Calculated properties

Li2InYSe4 (P2/m) | r2SCAN+D3(BJ) | computed smallest direct gap 1.280 eV
Pb3GeSe4 (R-3m) | r2SCAN | computed smallest direct gap 0.467 eV
Cd<sub>2</sub>MgSTe<sub>2</sub> (#8) | GLLB-SC | computed smallest direct gap 2.059 eV
Cu<sub>2</sub>NaKSe<sub>2</sub> (#164) | LAK | computed smallest direct gap 0.821 eV
Mg5S4Te (I-4m2) | PBE0-1/3 | computed smallest direct gap 4.055 eV | shear modulus (Hill average) 18.84 GPa | Young's modulus (Hill average) 50.75 GPa | elastic constant C11 89.14 GPa | elastic constant C12 31.59 GPa | elastic constant C13 48.29 GPa
LaGe<sub>2</sub>TaO<sub>8</sub> (#119) | vdW-DF-cx | computed smallest direct gap 2.847 eV
Rb<sub>5</sub>Cs<sub>3</sub>S<sub>4</sub> (#6) | HISS+SOC | computed smallest direct gap 3.334 eV
AlGaNa<sub>2</sub>O<sub>4</sub> (#82) | HSE06 | computed smallest direct gap 5.415 eV
AlBPSb (#156), (0001)-plane biaxial strain: +2%, cell clamped out of plane | TASK | computed smallest direct gap 1.380 eV
TlCa<sub>2</sub>IO<sub>6</sub> (#146) | LC-ωPBE | computed smallest direct gap 9.188 eV
PtSSe (#31) | M11-L | computed smallest direct gap 1.287 eV
NbScSr<sub>2</sub>O<sub>6</sub> (#225) | HSE06 | computed smallest direct gap 4.285 eV
MgKPCl<sub>6</sub> (#149) | r2SCAN+D4 | computed smallest direct gap 3.450 eV
Lu<sub>2</sub>LiO<sub>3</sub>H (#71) | r2SCAN | computed smallest direct gap 3.933 eV
Pb2ZnO2I2 (C2/m) | HSE06 | computed smallest direct gap 3.233 eV
HgCd<sub>2</sub>MgTe<sub>4</sub> (#111), P = 3 GPa | HSE06 | computed smallest direct gap 1.636 eV